We ran r²SCAN on the (010) surface plane of Sc-Ni-Al compound ScNiAl2 (space group Cmcm, #63) (no spin) and found that its surface energy is 1.64 J/m^2.
When the (111) surface of CaSmMgNbO6 (space group Pc) is calculated with r²SCAN, the surface energy is 1.44 J/m^2.
When the (110) surface plane of Sc2Ti2O7 (scandium titanium oxide) (space group C2/c, #15) is calculated with r²SCAN+U+rVV10, the surface energy is 1.20 J/m^2.
When Sn6SiO8(21-30) (space group P6_3mc, #186) is calculated with r²SCAN, the surface energy is 0.35 J/m^2.
When AlInAg2Se2S2(11-1) (space group C2, #5) is calculated with r²SCAN, the surface energy is 0.40 J/m^2.
We ran r²SCAN on the (100) surface of MnPtO4 (space group I41md) and found that its surface energy is 1.25 J/m^2.
When the (310) surface of Tm3PbC (space group Pm-3m) is calculated with r²SCAN, the surface energy is 1.36 J/m^2.
When the (110) surface plane of mercuric tungstate (HgWO4) (space group C2/c, #15) is calculated with r²SCAN, the surface energy is 0.45 J/m^2.
When the (001) surface of La5Sb4S (space group I4/m) is calculated with r²SCAN+rVV10, the surface energy is 0.67 J/m^2.
We ran r²SCAN on the (010) surface of Li4MgHg3 (space group Immm) and found that its surface energy is 0.65 J/m^2.
We ran r²SCAN on the (20-1) surface plane of V3Te4 (vanadium telluride) (space group C2/m, #12) and found that its surface energy is 0.25 J/m^2.
We ran r²SCAN+rVV10 on defect chalcopyrite zinc gallium telluride(102) and found that its surface energy is 0.53 J/m^2.